DFT results

[AM05] hcp Ru (P63/mmc), (0001) surface, 6.4 Å film (remark: doubtful: the result may have an error that comes from the set-up or the analysis): D(E) averaged from about 0.2 eV below to about 0.2 eV above E_F = 1.331 states/eV per atom
[DFT (r2SCAN)] HfZr2N3 (No. 139), (001) surface plane, film 20.6 angstroms in thickness: D(E) averaged from about 0.2 eV below to about 0.2 eV above E_F = 0.338 states/eV per atom
[DFT (PBEsol)] GdNiSi (No. 129), (100) surface plane, film 6.0 angstroms in thickness (remark: doubtful): D(E) averaged from about 0.2 eV below to about 0.2 eV above E_F = 0.860 states/eV per atom, spin polarisation of the electronic states near the Fermi level = -5.62 %
[DFT (r2SCAN)] ordered Ta0.25Nb0.75O2 (No. 65), (010) surface plane, film 3.5 angstroms in thickness: D(E) averaged from about 0.2 eV below to about 0.2 eV above E_F = 0.531 states/eV per atom
[DFT (PBE)] CoFe (No. 74), (001) surface plane, film 4.0 angstroms in thickness: D(E) averaged from about 0.2 eV below to about 0.2 eV above E_F = 0.764 states/eV per atom, spin polarisation of the electronic states near the Fermi level = -63.63 %, highest spin magnetic moment among all atomic sites = 2.862 Bohr magnetons
[DFT (r2SCAN)] HfTiCSi (No. 31), (100) surface plane, film 7.6 angstroms in thickness: D(E) averaged from about 0.2 eV below to about 0.2 eV above E_F = 0.394 states/eV per atom
[DFT (PBEsol)] MnZnSe2 (No. 164), (10-10) surface plane, film 6.5 angstroms in thickness: D(E) averaged from about 0.2 eV below to about 0.2 eV above E_F = 0.340 states/eV per atom, spin polarisation of the electronic states near the Fermi level = -24.52 %, highest spin magnetic moment among all atomic sites = 4.048 Bohr magnetons
[DFT (PBEsol)] KIn2Ga2 (No. 139), (100) surface plane, film 9.2 angstroms in thickness (remark: doubtful): D(E) averaged from about 0.2 eV below to about 0.2 eV above E_F = 0.452 states/eV per atom
[DFT (PBE)] rock-salt SnAs, (110) surface plane, film 8.1 angstroms in thickness (remark: doubtful): D(E) averaged from about 0.2 eV below to about 0.2 eV above E_F = 0.534 states/eV per atom
[vdW-DF2] TiC, thin film exposing the (001) face, approximately 11 Å thick, with Nb on the outermost Ti sites: D(E) averaged from about 0.2 eV below to about 0.2 eV above E_F = 0.244 states/eV per atom
[DFT (PBE)] BaNi2P2 (No. 139), (100) surface plane, film 5.9 angstroms in thickness: D(E) averaged from about 0.2 eV below to about 0.2 eV above E_F = 0.636 states/eV per atom
[DFT (PBE)] Ag (No. 225), (110) surface plane, film 17.6 angstroms in thickness: D(E) averaged from about 0.2 eV below to about 0.2 eV above E_F = 0.280 states/eV per atom
[DFT (LDA)] NiAs-type CrTe, (10-10) surface plane, film 7.0 angstroms in thickness: D(E) averaged from about 0.2 eV below to about 0.2 eV above E_F = 0.457 states/eV per atom, spin polarisation of the electronic states near the Fermi level = 29.39 %, highest spin magnetic moment among all atomic sites = 4.118 Bohr magnetons
[rSCAN] NbSTe (No. 160), atomically thin sheet, N = 3 layers: D(E) averaged from about 0.2 eV below to about 0.2 eV above E_F = 1.037 states/eV per atom
[revPBE+D3(BJ)] NaO2, (010) film, about 8 Å thick, with N for the outermost O (remark: doubtful: the cell isn't fully relaxed): D(E) averaged from about 0.2 eV below to about 0.2 eV above E_F = 1.050 states/eV per atom
[AM05] rhombohedral V2O3, (0001) surface plane, film 7.2 angstroms in thickness: D(E) averaged from about 0.2 eV below to about 0.2 eV above E_F = 0.685 states/eV per atom, spin polarisation of the electronic states near the Fermi level = 46.94 %, highest spin magnetic moment among all atomic sites = 2.003 Bohr magnetons